Simulation summary

| Formula | System | Theory | Remark | Result |
|---|---|---|---|---|
| SiOCH, modeled as methylated amorphous SiO₂ with 2.8 Si-CH₃ and 1.4 OH per nm² | inhibitor layer of acetylacetone (enol) (bound by Hacac + OH* → C5H7O2* + H2O), 1.45 nm² supercell | r2SCAN+rVV10 | this method missed its lab check on layers' densities and losses; another form might fill its gaps; one patch of a glass that a learned potential made; the slab may have a lower form; this layer may not form | saturation packing density, limited by available sites or by a loss of over 0.8 eV in energy gain relative to the first molecule 0.7 molecules per nm² |
| Mo (110), bare | inhibitor layer of 1,2,4-triazole (bound by triazole → C2H3N3*), 1.54 nm² supercell | r2SCAN+rVV10 | this method missed its lab check on layers' densities and losses | saturation packing density, limited by available sites or by a loss of over 2.0 eV in energy gain relative to the first molecule 2.6 molecules per nm² |
| amorphous HfO2 with 6.7 OH per nm² | inhibitor layer of pivalic acid (bound by tBuCOOH + OH* → C5H9O2* + H2O), 1.19 nm² cell | HSE06-D3(BJ)//r2SCAN+rVV10 | r2SCAN+rVV10 missed its lab check on layers' densities and losses; one patch of a glass that a learned potential made | saturation packing density, limited by available sites or by a loss of over 1.0 eV in energy gain relative to the first molecule 3.3 molecules per nm² |
| amorphous Al₂O₃ surface with an OH density of 7.2 nm⁻² | inhibitor layer of tris(dimethylamino)(methyl)silane (bound by SiMe(NMe2)3 + H* → SiC5H15N2* + C2H7N), 1.11 nm² supercell | r2SCAN+rVV10 | this method missed its lab check on layers' densities and losses; one patch of a glass that a learned potential made; the full layer is bonded otherwise than a lone molecule; the slab has a lower form | saturation packing density, limited by available sites or by a loss of over 0.7 eV in energy gain relative to the first molecule 1.8 molecules per nm² |
| a-Si₃N₄ with an areal density of 4.3 per nm² for NH₂ and 4.3 per nm² for NH | inhibitor layer of 2,2,6,6-tetramethyl-3,5-heptanedione (enol) (bound by Hthd + NH2* → C11H19O2* + NH3), 1.16 nm² supercell | optB88-vdW//r2SCAN+rVV10 | r2SCAN+rVV10 missed its lab check on layers' densities and losses; one patch of a glass that a learned potential made; the slab has a lower form; this layer may not form | saturation packing density, limited by available sites or by a loss of over 0.6 eV in energy gain relative to the first molecule 1.7 molecules per nm² |
| bare W(110) | inhibitor layer of acetone (bound by acetone → C3H5O* + ½ H2), 1.48 nm² cell | r2SCAN+rVV10 | this method missed its lab check on layers' densities and losses | saturation packing density, limited by available sites or by a loss of over 1.9 eV in energy gain relative to the first molecule 4.7 molecules per nm² |
| amorphous TiO₂ surface with an OH density of 4.1 nm⁻² | inhibitor layer of (dimethylamino)trimethylsilane (bound by SiMe3(NMe2) + H* → SiC3H9* + C2H7N), 1.46 nm² supercell | HSE06-D3(BJ)//r2SCAN+rVV10 | r2SCAN+rVV10 missed its lab check on layers' densities and losses; one patch of a glass that a learned potential made | saturation packing density, limited by available sites or by a loss of over 0.7 eV in energy gain relative to the first molecule 3.4 molecules per nm² |
| amorphous MoO₃ surface bearing 4.1 OH groups per square nanometer, a model of the native oxide on Mo metal | inhibitor layer of butylphosphonic acid (bound by BuPO3H2 + OH* → PC4H10O3* + H2O), 1.46 nm² supercell | optB88-vdW//r2SCAN+rVV10 | r2SCAN+rVV10 missed its lab check on layers' densities and losses; one patch of a glass that a learned potential made; sensitive to the site; some protons have moved | saturation packing density, limited by available sites or by a loss of over 0.5 eV in energy gain relative to the first molecule 3.4 molecules per nm² |
| Cu (111), bare | inhibitor layer of 1,2,4-triazole (bound by triazole → C2H2N3* + ½ H2), 1.48 nm² supercell | optB88-vdW//r2SCAN+rVV10 | r2SCAN+rVV10 missed its lab check on layers' densities and losses | saturation packing density, limited by available sites or by a loss of over 0.5 eV in energy gain relative to the first molecule 5.4 molecules per nm² |
| clean TiN(100) surface | inhibitor layer of isopropanol (bound by iPrOH → C3H7O* + ½ H2), 1.78 nm² supercell | RPBE//r2SCAN+rVV10 | r2SCAN+rVV10 missed its lab check on layers' densities and losses; its electronic state is in doubt | saturation packing density, limited by available sites or by a loss of over 1.0 eV in energy gain relative to the first molecule 3.9 molecules per nm² |
| amorphous WO3 with 4.1 OH per nm² (a model of tungsten's native oxide) | inhibitor layer of trimethoxy(propyl)silane (bound by Si(nPr)(OMe)3 + H* → SiC5H13O2* + CH4O), 1.46 nm² cell | optB88-vdW//r2SCAN+rVV10 | r2SCAN+rVV10 missed its lab check on layers' densities and losses; one patch of a glass that a learned potential made | saturation packing density, limited by available sites or by a loss of over 1.0 eV in energy gain relative to the first molecule 2.0 molecules per nm² |
| Pt (111), bare | inhibitor layer of ethanol (bound by EtOH → C2H5O* + ½ H2), 1.67 nm² supercell | rev-vdW-DF2//r2SCAN+rVV10 | r2SCAN+rVV10 missed its lab check on layers' densities and losses | saturation packing density, limited by available sites or by a loss of over 0.5 eV in energy gain relative to the first molecule 4.2 molecules per nm² |
| bare C54-phase TiSi₂(001) | inhibitor layer of butanal (bound by butanal → C4H7O* + H*), 1.57 nm² supercell | rev-vdW-DF2//r2SCAN+rVV10 | r2SCAN+rVV10 missed its lab check on layers' densities and losses; the slab has a lower form | saturation packing density, limited by available sites or by a loss of over 1.4 eV in energy gain relative to the first molecule 3.8 molecules per nm² |
| wurtzite CoO(0001) with 5.7 bridging OH per nm² (a model of cobalt's native oxide) | inhibitor layer of butanethiol (bound by BuSH + OH* → C4H9S* + H2O), 1.40 nm² cell | rev-vdW-DF2//r2SCAN+rVV10 | r2SCAN+rVV10 missed its lab check on layers' densities and losses; this method nearly closes the oxide's gap | saturation packing density, limited by available sites or by a loss of over 1.0 eV in energy gain relative to the first molecule 5.7 molecules per nm² |
| Si(100)-(2×1) with H-Si-Si-H surface dimers (one H per dimer atom) | inhibitor layer of acetylacetone (enol) (bound by Hacac + H* → C5H7O2* + H2), 1.18 nm² supercell | optB88-vdW//r2SCAN+rVV10 | r2SCAN+rVV10 missed its lab check on layers' densities and losses; this layer may not form | saturation packing density, limited by available sites or by a loss of over 0.5 eV in energy gain relative to the first molecule 3.4 molecules per nm² |
| O-precovered Ru(0001) (θ = 0.25 ML, hcp hollows, 2×2 structure) | inhibitor layer of aniline (bound by aniline → C6H6N* + ½ H2), 1.76 nm² supercell | r2SCAN+rVV10 | this method missed its lab check on layers' densities and losses | saturation packing density, limited by available sites or by a loss of over 0.6 eV in energy gain relative to the first molecule 4.0 molecules per nm² |